{"formula": "Li5USe5", "sg": "C2/m", "xc": "DFT-r2SCAN", "absolute local spin moment on U including SOC [Bohr magnetons]": 1.20}
{"formula": "monoclinic sodium chromium protactinium selenide Na3Cr2PaSe6", "sg": "No. 12", "xc": "DFT-r2SCAN", "absolute local spin moment on Cr including SOC [Bohr magnetons]": 3.50, "absolute local spin moment on Pa including SOC [Bohr magnetons]": 0.57, "total spin moment (SOC included) [μB per formula unit]": 7.94}
{"formula": "MnSb2O6", "sg": "P321", "xc": "r²SCAN+U", "absolute local spin moment on Mn including SOC [Bohr magnetons]": 4.23, "total spin moment (SOC included) [μB per formula unit]": 1.67}
{"formula": "orthorhombic strontium magnesium plutonium sulfide Sr2MgPuS5", "sg": "No. 36", "xc": "DFT-r2SCAN", "absolute local spin moment on Pu including SOC [Bohr magnetons]": 3.81, "total spin moment (SOC included) [μB per formula unit]": 3.86}
{"formula": "trigonal lanthanum gadolinium gold germanide LaGdAu2Ge2", "sg": "No. 156", "xc": "DFT-r2SCAN", "absolute local spin moment on Gd including SOC [Bohr magnetons]": 7.04}
{"formula": "monoclinic chromium tin oxide CrSnO4", "sg": "No. 14", "xc": "r²SCAN+U", "absolute local spin moment on Cr including SOC [Bohr magnetons]": 1.84, "total spin moment (SOC included) [μB per formula unit]": 2.00}
{"formula": "tetragonal thallium neptunium oxide Tl2NpO4", "sg": "No. 139", "xc": "r²SCAN+U", "absolute local spin moment on Np including SOC [Bohr magnetons]": 0.87}
{"formula": "monoclinic lithium nickel platinum oxide Li3Ni2PtO6", "sg": "No. 12", "xc": "r²SCAN+U", "absolute local spin moment on Ni including SOC [Bohr magnetons]": 1.58, "absolute local spin moment on Pt including SOC [Bohr magnetons]": 0.17, "total spin moment (SOC included) [μB per formula unit]": 3.07}